Mg4N4Ti (space group #2) by DFT (r2SCAN) → mean Bader effective charge QB of Mg 1.69 e, mean Bader effective charge QB of Ti 1.95 e, mean Bader effective charge QB of N -2.18 e
O7SeTe2 (space group #31) by r2SCAN+rVV10 → hole effective mass along the a axis 1.1 m_e, hole effective mass along c 1.9 m_e, mh* along b 4.4 m_e
Ca6MnN5 (space group #193) by DFT (r2SCAN) → electron DOS mass mde 4.6 m_e, electron effective density of states (Nc) at room temperature 2.5e+20 per cm³, splitting between the lowest CB and the next like-spin CB 0.00 eV, hole effective mass mp* 30 m_e, hole DOS effective mass 13 m_e, 300 K effective density of valence-band states NV 1.2e+21 per cm³
Ni3Ir (space group Imm2) by DFT (r2SCAN) → L* 87, CIE a* 1, b* (CIELAB color) 1, chroma C* 1
Bi2IO4Y (space group #123) by r2SCAN shifted to the HSE06 gap+SOC → theoretical offset of the absorption onset above the band gap 0.33 eV, direct-transition absorption onset at α = 10 × 10⁴ cm⁻¹ 3.07 eV, absorption coefficient at 589 nm from direct transitions 1.2 per μm, ideal solar cell efficiency η (thickness L = 0.5 μm, direct absorption) 16.9 %
In2O16Rb2Te6 (space group #2) by r2SCAN shifted to the HSE06 gap → long-wavelength limit of the optical refractive index n∞ 1.91, high-frequency dielectric constant ε∞ 3.64, refractive index n (λ = 589 nm) 1.96, long-wavelength refractive-index anisotropy 0.134, refractive-index anisotropy at 589 nm 0.148, Abbe number 26
Pt2YZr (space group #38) by DFT (r2SCAN) → Fermi-level density of states g(EF) in the presence of SOC 0.60 per eV per atom, atomisation energy per atom including spin-orbit effects 6.20 eV atom⁻¹
Ba2Pd4Sn3Ge (space group P-4m2) by DFT (r2SCAN) → average Bader volume per Ba atom 25.9 Å3, average Bader volume per Pd atom 23.4 Å3, average Bader volume per Sn atom 23.7 Å3, average Bader volume per Ge atom 21.4 Å3
LaNb2Ga2 (space group I4/mmm) by DFT (r2SCAN) → shortest Ga–Ga distance 2.61 Å, closest Nb–Ga contact distance 2.76 Å, closest La–Ga contact distance 3.17 Å
C6H6CdN8O4 (space group C2/c) by r2SCAN+rVV10 → principal component of the electric field gradient at the cadmium site 2.00 ×10²¹ V/m², ηQ(Cd) 0.11
Ge2MnTi2 (space group #127) by DFT (r2SCAN) → imaginary part of the interband dielectric function at 3 eV 13, imaginary part of the interband dielectric function at 5 eV 12
As2LaNi2Zr (space group #164) by DFT (r2SCAN) → La 5d PDOS at EF (states/eV/La atom) 1.20, La 4f PDOS at EF (states/eV/La atom) 0.079, Zr 4d PDOS at EF (states/eV/Zr atom) 1.19, Ni 3d PDOS at EF (states/eV/Ni atom) 0.40, As 4s PDOS at EF (states/eV/As atom) 0.006, As 4p PDOS at EF (states/eV/As atom) 0.13
FePa2Th (space group #63) by DFT (r2SCAN) → mean Bader effective charge QB of Th 0.74 e, mean Bader effective charge QB of Pa 0.22 e, mean Bader effective charge QB of Fe -1.18 e
Ga2Mo3Ti3 (space group #155) by DFT (r2SCAN) → g(EF) 0.92 per eV per atom
O6TlUV (space group #5) by r2SCAN shifted to the HSE06 gap → direct-transition absorption onset at α = 1 × 10⁴ cm⁻¹ 3.94 eV, theoretical offset of the absorption onset above the band gap 0.06 eV, direct-transition absorption onset at α = 10 × 10⁴ cm⁻¹ 4.60 eV, absorption coefficient at 589 nm from direct transitions 0.00 per μm, ideal solar cell efficiency η (thickness L = 0.5 μm, direct absorption) 0.1 %
AlNiPdPt (space group #47) by DFT (r2SCAN) → modulus of rigidity (G) 87.5 GPa, modulus of elasticity 230 GPa, lateral contraction ratio ν 0.31, density 12 g/cm³, B 206 GPa, universal elastic anisotropy index 0.94
Pd2Pt8Sb (space group #12) by DFT (r2SCAN) → average Bader volume per Pd atom 14.1 Å3, average Bader volume per Pt atom 16.2 Å3, average Bader volume per Sb atom 14.2 Å3
Ba2ScSe6Ta (space group #225) by r2SCAN+rVV10 → number of electrons in occupied 5p states per Ba atom 6.0, centroid of the occupied Ba 5p PDOS (E_VBM = 0) -13.50 eV, number of electrons in occupied 3d states per Sc atom 1.8, number of electrons in occupied 5d states per Ta atom 3.7, number of electrons in occupied 4p states per Se atom 4.9, centroid of the occupied Se 4p PDOS (E_VBM = 0) -2.65 eV
RbKMnS3 (space group P-1) by r2SCAN+rVV10 shifted to the HSE06 gap → principal refractive index at 589 nm (28° from b) 1.79, refractive index at 589 nm in a direction 8° from the a axis 2.10, 589 nm refractive index for polarization 23° off the c-axis 3.11
CaGa2Se4 (space group Cccm) by r2SCAN+rVV10 → enthalpy of formation -1.16 eV atom⁻¹
Np2O9P2 (space group #64) by DFT (r2SCAN) → atomic volume 15.5 A^3/atom
H8KN3 (space group #20) by r2SCAN+rVV10 → electron effective mass along b 0.42 m_e, me*[100] 0.51 m_e, conduction-band effective mass along c 0.52 m_e
MoHC2O3Cl6 (space group P-1) by r2SCAN+U+rVV10 → mean Bader effective charge QB of Mo 2.30 e, mean Bader effective charge QB of H 0.63 e, mean Bader effective charge QB of C 1.09 e, mean Bader effective charge QB of O -1.04 e, mean Bader effective charge QB of Cl -0.33 e
Br3CaCs2I (space group #71) by r2SCAN+rVV10 → closest Ca–Br contact distance 2.82 Å, closest Ca–I contact distance 3.01 Å, closest Cs–Br contact distance 3.52 Å
Ba2TiRuO6 (space group Fm-3m) by DFT (r2SCAN) → modulus of rigidity (G) 106 GPa, modulus of elasticity 267 GPa, lateral contraction ratio ν 0.26, density 6.76 g/cm³, B 184 GPa, universal elastic anisotropy index 0.01
As2K3S8Sm (space group #15) by r2SCAN+rVV10 → conduction-band effective mass 1.00 m_e
Li3Rh4W (space group #139) by DFT (r2SCAN) → L* 83, CIE a* 1, b* (CIELAB color) 2, chroma C* 3
NiPt3Sc2Si4 (space group #115) by DFT (r2SCAN) → enthalpy of formation -0.98 eV atom⁻¹
F5PbRu (space group #15) by r2SCAN shifted to the HSE06 gap → theoretical offset of the absorption onset above the band gap 0.94 eV, direct-transition absorption onset at α = 10 × 10⁴ cm⁻¹ 3.72 eV, absorption coefficient at 589 nm from direct transitions 0.00 per μm, ideal solar cell efficiency η (thickness L = 0.5 μm, direct absorption) 3.0 %
Ga2NbV2 (space group #12) by DFT (r2SCAN) → g(EF) 0.48 per eV per atom
K2SSe2V (space group #2) by DFT (r2SCAN) → r2SCAN gap without SOC 0.89 eV
orthorhombic lutetium manganite by r2SCAN+U → elastic modulus c44 71.4 GPa, elastic modulus c55 80.4 GPa, elastic modulus c66 101 GPa